First-principles data

1. alpha-AlF3 [R-3c], Y on Al's site: DD-RSH-CAM ZPL of the conduction-band-to-defect transition (initial charge state +1) 12.14 eV, Franck–Condon shift for electron capture at charge +1 2.72 eV, avg. phonon energy (e⁻ capture at q = +1) 57 meV, lower bound on the Huang–Rhys factor S for electron capture in charge state +1 48.0, classical barrier for electron capture by multiphonon emission at a center of charge +1 8.16 eV, emission maximum assuming radiative electron capture by a center of charge +1 9.42 eV
2. hydrogen interstitial (H_i) in a-In-Ga-Zn-O with In:Ga:Zn = 1:3:6, 154-atom sample no. 6: HISS (remark: a learned potential made the glass; not checked against measurements) E_CBM − ε(+1/-1) for the lowest-energy site at each q (hydride only at q = -1) -0.26 eV, E_c − E(+1/-1), lowest-energy site for each charge state 0.00 eV
3. clean Si(001)-2×1 terminated by a monolayer of Ge, reaction As (adatom) + Ge (top layer) → As (top layer) + Ge (adatom) (incorporation of an adatom), 2.36 nm² cell: r²SCAN+rVV10 avg. As-substrate bond distance (adatom) 2.44 Å, mean length of the bonds between arsenic in the uppermost layer and neighbouring host atoms 2.44 Å
4. gallium zinc oxide (amorphous, 1 Ga per 1 Zn), O vacancy (charge +1): LAK on r²SCAN geometries (remark: not checked against measurements; a learned potential made the glass; such forms are almost never the stable ones; some sites may ionize in a larger cell; some sites aren't minima in HSE06) site-averaged root-mean-square width of the overall ESR hyperfine envelope from In, Ga and H nuclei (36 sites) 67.4 mT, smallest overall electron spin resonance rms line width due to In, Ga and H hyperfine structure among 36 sites 2.1 mT, total In, Ga and H hyperfine broadening of the ESR signal (1σ), highest of 36 sites 175.2 mT, site-to-site variability (1σ) of the overall EPR envelope width, taken as a standard deviation, from In, Ga and H hyperfine structure (36 sites) 45.1 mT